Calculated properties

free-standing (101)-oriented anatase TiO2 film (I41/amd, 6 cation layers thick), 2×1 cell, bare faces, 1 strontium in place of titanium and 1 oxygen vacancy per 39 Å² cell, dopants in the first cation layer from the surface
functional: r²SCAN+rVV10
remark: not checked against measurements; includes a lasting rearrangement of the host
effective coordination number averaged over Sr sites: 4.5
⟨d_bond⟩ of Sr: 2.519 Å
average Bader charge of Sr: 1.68 e
minimum distance between Sr and the oxygen vacancy: 0.38 Å
bond-vector change averaged over bonds far from the dopants: 0.01 Å